Simulation summary

beta-Si3N4 (space group P63/m), vacancy of N next to interstitial H, charge -3, spin 1/2, on the N site with 3 Si at a mean 1.74 Å, about Cs symmetry
functional: r²SCAN on HSE06 geometries
spin population summed over all H atoms: 0.01 electrons
spin population summed over all N atoms: 0.30 electrons
spin population summed over all Si atoms: 0.69 electrons

alpha-aluminium oxide, Cr replacing Al, net magnetization 2 μB (q = +1), 3 μB (q = 0)
functional: HSE06 hybrid DFT
remark: such energies were too low in their lab check
vertical transition energy for radiative electron capture, initial charge state +1: 5.46 eV
E_opt (vertical), electron photoionization to the conduction band from charge 0: 7.71 eV
vertical emission energy for radiative hole capture at charge state 0: 0.40 eV
optical ionization energy (vertical) for hole detrapping from charge +1: 2.65 eV

C (space group Fd-3m), Nb on C's site, charge +1, atom: C with 3 C at 1.53 Å and 1 Nb at 2.11 Å, 2.1 Å from the defect
functional: r²SCAN ΔSCF
remark: such values missed their lab check
C 1s XPS chemical shift relative to the defect-free host: -0.89 eV
initial-state contribution to the C 1s core-level shift relative to the perfect crystal: -0.61 eV
final-state contribution to the C 1s core-level shift relative to the perfect crystal: -0.28 eV

NaCl-type zirconium monophosphide, after r2SCAN structural relaxation
functional: r²SCAN + SOC + Boltzmann transport with a constant mean free path
remark: the same calculation in r2SCAN missed its lab check
ordinary Hall effect (OHE) coefficient at 295 K (weak field, negative for electrons): -1.85 ×10⁻¹⁰ m³/C

non-crystalline In–Ga–Zn oxide with [In]:[Ga]:[Zn] = 5:1:3, O atom (bonded to 4 In; 2.36 Å from the defect) at an O vacancy (charge +2; the missing O was bonded to 4 In; nearest metals In at 2.1 Å, In at 2.4 Å, In at 2.5 Å, In at 2.6 Å and Zn at 3.7 Å)
functional: LAK on r²SCAN geometries
remark: such values missed their lab check; a learned potential made the glass
¹⁷O QCC (C_Q): 2.36 MHz

InGaZnO4 in the amorphous state, O atom (bonded to 3 In and 1 Zn; 3.63 Å from the defect) at an O vacancy (charge +2; the missing O was bonded to 1 Ga and 3 Zn; nearest metals Zn at 2.1 Å, Zn at 2.6 Å, Zn at 2.7 Å, Ga at 2.9 Å and In at 3.5 Å)
functional: LAK on r²SCAN geometries
remark: such values missed their lab check; a learned potential made the glass
¹⁷O QCC (C_Q): -3.07 MHz

Sc5Ge3 (space group P63/mcm), r2SCAN structure
functional: HSE06 + Boltzmann transport with a constant mean free path
remark: the same calculation in r2SCAN missed its lab check
ordinary RH (B ∥ a, B → 0, 295 K): -4.53 ×10⁻¹⁰ m³/C
ordinary part of the weak-field Hall coefficient at 295 K for H//c (RH < 0 if electron-like): -7.05 ×10⁻¹⁰ m³/C
ordinary ⟨RH⟩ (295 K, B → 0, orientation average): -5.37 ×10⁻¹⁰ m³/C

gaseous Ti(OtBu)2⁺, doublet, cation of: bis(tert-butoxo)titanium
functional: ωB97X-D3(BJ)
centre-to-ligand Ti–O distance: 1.734 Å
θ(O–Ti–O): 127 deg

an adlayer of CH3C on Al-terminated RuAl(100), 1.07 nm² cell
functional: RPBE//rev-vdW-DF2
remark: not checked against measurements
mean energy of formation per adsorbate from CH4(g) and H2(g) at 7.4 per nm²: 3.55 eV
mean energy of formation per adsorbate from CH4(g) and H2(g) at 8.4 per nm²: 3.61 eV

neon–rhenium neutral-atom pair in isolation, positive sign corresponds to δ+ on Re, lowest electronic state obtained
functional: scalar-relativistic r²SCAN
electric dipole moment μ(r = 1.2 Å): -3.44 D
electric dipole moment μ(r = 1.3 Å): -2.84 D
electric dipole moment μ(r = 1.4 Å): -2.43 D
electric dipole moment μ(r = 1.5 Å): -2.15 D
electric dipole moment μ(r = 1.6 Å): -1.96 D
electric dipole moment μ(r = 1.8 Å): -3.18 D

Ga2O3 in the amorphous state, O atom (bonded to 3 Ga at 1.87 to 1.91 Å) (the higher in coupling of 2 such), defect-free quenched configuration #4
functional: LAK on r²SCAN geometries
remark: such values missed their lab check; a learned potential made the glass
¹⁷O QCC (C_Q): 5.59 MHz

*CH3CH2CH2CH3 → *CH3CH2CH2CH2 + *H over Rh(211)
functional: harmonic transition-state theory on rev-vdW-DF2
remark: this method missed its lab check on barriers
log10(kf/s⁻¹) at 200 °C: 7.9
log10(kf/s⁻¹) at 300 °C: 8.6
log10(kf/s⁻¹) at 400 °C: 9.1
log₁₀(k_−1/s⁻¹), reverse step, per site with θ = 1 for each reacting adsorbate, T = 300 °C: 6.5
log10 of the reactive uptake coefficient per gas-surface collision at T = 300 °C: -1.1

a-SiO2 (4.1 OH/nm²), band of the antisymmetric C-H stretch of CH3 bonded to N (the higher in wavenumber of 2 such; 3 modes per cell) at the reacting site before the step O-H* + O-Hf(NEtMe)3* → (O)2Hf(NEtMe)2* + HNEtMe (earlier: Hf(NEtMe)4 binds at O-H and loses NEtMe as HNEtMe), computational cell 1.5 nm² in area
functional: GGA-PBEsol
remark: one small patch, and a learned potential made the glass
mean bond length ⟨r⟩ of the stretching bonds: 1.104 Å

*Ir(CH2CHCH2) → *Ir(CH2CCH2) + *H over Ir(111)
functional: r²SCAN+rVV10//rev-vdW-DF2
remark: this method puts whole depositions too far uphill
reaction energy for separately adsorbed reactants and products: 0.31 eV

attack of H3PO4 in water that splits the Ga–N bond of [Ga(OH)3–NH2]⁻ (an anionic cluster modeling GaN in an alkaline environment), explicit solvation by 3 further H2O, 1 mol dm⁻³ etchant, mechanism in which the metal first coordinates the new ligand
functional: ωB97M-V/SMD//B3LYP-D4
remark: this method missed its lab check; the change with temperature is unreliable; the metal has fewer neighbors than in many solids, so may react far more easily than its film; the metal may hold too few waters; ωB97M-V's barriers on metals are below measured ones
Gibbs free energy barrier at 80 °C (largest rise from the reactants or any preceding minimum): 33.8 kJ/mol
log10 of the Eyring rate constant per bond (s⁻¹) at 80 °C and 1 M etchant: 7.9
Gibbs free energy barrier at 160 °C (largest rise from the reactants or any preceding minimum): 34.4 kJ/mol
log10 of the Eyring rate constant per bond (s⁻¹) at 160 °C and 1 M etchant: 8.8

Ru in place of one Ni atom in the top plane of the ferromagnetic Ni(100) surface
functional: rev-vdW-DF2
h_Ru above the clean-surface top atomic plane: 0.13 Å
Ru off-centering distance: 0.13 Å
d_min(Ru–Ni): 2.49 Å
net Bader charge of Ru: -0.03 e
change in the slab's magnetic moment: 0.9 μB
greatest distance moved by a host atom: 0.03 Å

Cl_O in amorphous In-Ga-Zn-O (In:Ga:Zn = 1:4:1), charge -1, as a chloride ion, with two electrons trapped near it, with Cl bonded to Ga at 2.50 Å, In at 2.72 Å, Zn at 2.81 Å
functional: r2SCAN meta-GGA
remark: a learned potential made the glass
highest defect-mode frequency in the harmonic, fixed-host approximation: 230 cm⁻¹
net Bader charge of that chlorine atom: -0.68 e

bare monoclinic HfO2(001), surface Hf atom (bonded to 5 O; 0.9 Å below the surface's top heavy atom; one of 4 alike)
functional: r²SCAN ΔSCF on r²SCAN+rVV10 geometries
remark: its lab check passed, but had no case like this; the surface is metastable, as it has a lower form; its calibration, in a metal, may not carry over; less sure for a transition metal in a compound
vacuum-referenced Hf 4f7/2 core-level binding energy calibrated against one experimental peak: 22.14 eV

bixbyite In2O3 (space group Ia-3), C on O's site next to F on O's site, charge -1, atom: F with 4 In at 2.20 to 2.66 Å and 2 O at 2.62 to 2.73 Å, part of the defect
functional: HSE06 ΔSCF on r²SCAN geometries
remark: such values missed their lab check, which had only other elements
F 1s core-level binding energy shift relative to substitutional F on the O site in charge state +1: -1.27 eV

gaseous CrO2H(OiPr), name: hydrido(isopropoxo)dioxochromium
functional: binary-encounter-Bethe (BEB) theory on Hartree-Fock orbitals with an ωB97M-V threshold
remark: not checked against measurements; its ionization threshold is unsure; Hartree-Fock's electronic state may differ from DFT's
electron-impact TICS at 12 eV: 0.126 Å²
electron-impact TICS at 15 eV: 0.759 Å²
electron-impact TICS at 20 eV: 3.41 Å²
electron-impact TICS at 30 eV: 8.05 Å²
electron-impact TICS at 50 eV: 12.6 Å²
electron-impact TICS at 70 eV: 14.1 Å²

the gas-phase ion-pair formation e⁻ + CH2Br → CH2⁺ + Br⁻ + e⁻
functional: PBE0-D3(BJ)//ωB97X-D3(BJ)
remark: not checked against measurements
thermochemical reaction threshold ΔE(0 K): 10.68 eV

α-AlF3(01-12) with one extra AlF3 formula unit, reaction Al* + F* + SiI4(g) → AlI* + SiFI3(g) at the added Al atom (originally bonded to 5 F), periodic surface cell, 1.92 nm² in area
functional: r²SCAN+rVV10
remark: not checked against measurements
energy change on ligand uptake: -0.07 eV

cubic titanium mononitride (TiN) (space group Fm-3m), [100] tensile test under a steady hydrostatic tensile preload of 2 GPa, otherwise free to deform, stress and strain zeroed after preloading
functional: r2SCAN meta-GGA
remark: past the first instability in r2SCAN
smallest Christoffel matrix eigenvalue ρv² over all directions at 10% tensile strain: 76.9 GPa
smallest Christoffel matrix eigenvalue ρv² over all directions at 12.5% tensile strain: 31.1 GPa

gaseous AlH2(OH), name: dihydrido(hydroxo)aluminium
functional: ωB97M-V//ωB97X-D3(BJ)
H(1s) character of the hole left by vertical ionisation: 63 %
O(2p) character of the hole left by vertical ionisation: 18 %
Al(3p) character of the hole left by vertical ionisation: 15 %
r.m.s. radius of the orbital that loses an electron on vertical ionisation: 1.8 Å

GaN(0001), with OH on three in four of the top Ga atoms and H2O on the rest, reaction OH* + aniline → NHPh* + H2O, 1.05 nm² cell, gas at 10 Pa
functional: transition-state theory on r²SCAN+rVV10
remark: not checked against measurements; other bonds change too; the polar slab has an unscreened field; the slab has a lower form
Arrhenius-form activation energy for release of the gaseous product from the surface at 250 °C: 0.68 eV
log10 of the pre-exponential factor for product desorption in s⁻¹ at 250 °C: 16.6
base-10 logarithm of the product desorption rate constant in s⁻¹ at 250 °C: 10.0

orthorhombic Rh5Si3 (space group Pbam), crystal structure from r2SCAN, cell edges c, a, b in order of increasing length
functional: r2SCAN meta-GGA
resistivity–mean free path product for transport along a, constant-λ approximation: 16.5 ×10⁻¹⁶ Ω m²
product of bulk resistivity and electron mean free path for current along b, with constant mean free path: 27.6 ×10⁻¹⁶ Ω m²
ρ₀λ product along c (constant mean free path approximation): 15.9 ×10⁻¹⁶ Ω m²
ratio λ/⟨σ⟩ of mean free path to direction-averaged conductivity (constant λ): 18.8 ×10⁻¹⁶ Ω m²

gas-phase dissociative ionization e⁻ + Sn(acac)2 → Sn(acac) + acac⁺ (rearranged) + 2 e⁻, acac: acetylacetonato
functional: r²SCAN-D4//ωB97X-D3(BJ)
remark: not checked against measurements
thermochemical reaction threshold ΔE(0 K): 11.97 eV

4-atom Mo cluster on bare C54-TiSi2(001), most stable configuration found, no reaction with the surface
functional: r²SCAN+rVV10
remark: this method missed its lab check; rests on an intact structure that is metastable against reacting with the surface; the thin slab distorts; the surface is metastable, as it has a lower form
energy gain per atom on clustering of isolated adatoms (positive if clustering is favorable): 0.86 eV
ΔE for detaching one adatom to infinite separation on the surface: 1.79 eV
energy per atom relative to the bulk metal: 1.26 eV
average binding energy per atom of the supported cluster, free-atom reference (positive = bound): 4.73 eV
fragmentation energy into adsorbed clusters of 2 and 2 atoms: 1.88 eV

Mo (space group Im-3m), slip by 1/2[1-11] on (110), under 3% compressive strain along the plane's normal, counting the work against that constant stress
functional: RPBE on r²SCAN geometries
remark: not checked against measurements
unstable stacking energy, atoms relaxed only perpendicular to the fault plane: 1598 mJ/m²

amorphous In-Ga-Zn oxide (In:Ga:Zn = 5:1:6), O atom (bonded to 1 In and 3 Zn; to 3 Zn without the defect; 2.62 Å from the defect) at interstitial H (charge -1; as H on metal; nearest metals Zn at 1.7 Å, In at 2.0 Å, In at 2.6 Å, Zn at 3.0 Å and Ga at 3.1 Å)
functional: r2SCAN meta-GGA
remark: not checked against measurements; a learned potential made the glass; usually not the lowest form at this charge; without the cell's charged background, about 0.2 eV higher per unit of positive charge; with the core hole its sign may differ
O 1s binding energy shift in the initial-state approximation, relative to the O mean in the pristine film: 0.44 eV
initial-state oxygen 1s core-electron binding energy minus that of the same atom without the defect: 0.26 eV

rhombohedral antimony tritelluride, H interstitial defect, chemical potentials referenced to the elemental phases
functional: HSE06 hybrid DFT
remark: an unsure finite-size correction; a lower state may be missing; not checked against measurements
formation energy with the Fermi level at midgap: 0.81 eV
equilibrium charge state for a mid-gap Fermi level: -1 e
defect formation energy at the valence band maximum (q = +1): 0.84 eV
defect formation energy at the valence band maximum (q = -1): 1.02 eV

*CHNC(CH3)NC → *CNC(CH3)NC + *H over Co(0001)
functional: r²SCAN+rVV10//rev-vdW-DF2
remark: not checked against measurements
reaction energy for separately adsorbed reactants and products: -0.60 eV